| crystal | space group | case | functional | remark | result |
|---|---|---|---|---|---|
| ZrMn₂O₆ | P3̄1m, No. 162 | constrained to the TiMn₂O₆ lattice | PBEsol+DMFT | - | maximum PM-phase persistent d-shell moment 2.876 μ_B; maximum short-time (τ = 0) d-shell moment 3.080 μ_B |
| Nb₁₀SnPb | C2/m, No. 12 | [100] axis strained uniaxially by -0.75% | PBEsol+DMFT | - | maximum PM-phase persistent d-shell moment 0.163 μ_B; maximum short-time (τ = 0) d-shell moment 1.752 μ_B; quasiparticle mass enhancement 1.116 |
| V₄I₃Br₅ | Cm, No. 8 | - | PBEsol+DMFT | not the ground state | maximum PM-phase persistent d-shell moment 3.005 μ_B; maximum short-time (τ = 0) d-shell moment 3.095 μ_B |
| LiTiRhPb | F4̄3m, No. 216 | - | PBEsol+DMFT | - | maximum PM-phase persistent d-shell moment 0.000 μ_B; maximum short-time (τ = 0) d-shell moment 1.641 μ_B |
| ScCoIr₂B₂ | Cccm, No. 66 | - | PBEsol+DMFT | - | maximum PM-phase persistent d-shell moment 0.199 μ_B; maximum short-time (τ = 0) d-shell moment 1.425 μ_B; quasiparticle mass enhancement 1.211 |
| Nb₃W₅ | Im3̄m, No. 229 | - | PBEsol+DMFT | - | maximum PM-phase persistent d-shell moment 0.044 μ_B; maximum short-time (τ = 0) d-shell moment 1.699 μ_B; quasiparticle mass enhancement 1.023 |
| MgTi2Pd3 | P4/mmm | - | PBEsol+DMFT | - | maximum PM-phase persistent d-shell moment 0.384 μ_B; maximum short-time (τ = 0) d-shell moment 1.688 μ_B; quasiparticle mass enhancement 1.313 |
| FeIr₃ | P4/mmm, No. 123 | +2.25% biaxial (001) strain at constant perpendicular cell length | PBEsol+DMFT | - | maximum PM-phase persistent d-shell moment 1.170 μ_B; maximum short-time (τ = 0) d-shell moment 2.179 μ_B; quasiparticle mass enhancement 1.609 |
| TaNi₂Si₂ | I4/mmm, No. 139 | - | PBEsol+DMFT | - | maximum PM-phase persistent d-shell moment 0.035 μ_B; maximum short-time (τ = 0) d-shell moment 0.944 μ_B; quasiparticle mass enhancement 1.104 |
| Ru₂Rh | I4/mmm, No. 139 | - | PBEsol+DMFT | - | maximum PM-phase persistent d-shell moment 0.130 μ_B; maximum short-time (τ = 0) d-shell moment 1.604 μ_B; quasiparticle mass enhancement 1.210 |
| WRuSiGe₃ | Cm, No. 8 | - | PBEsol+DMFT | - | maximum PM-phase persistent d-shell moment 0.101 μ_B; maximum short-time (τ = 0) d-shell moment 1.450 μ_B; quasiparticle mass enhancement 1.065 |
| HfTaWMo | Cmm2, No. 35 | constrained to the TiTaWMo lattice | PBEsol+DMFT | - | maximum PM-phase persistent d-shell moment 0.068 μ_B; maximum short-time (τ = 0) d-shell moment 1.737 μ_B; quasiparticle mass enhancement 1.022 |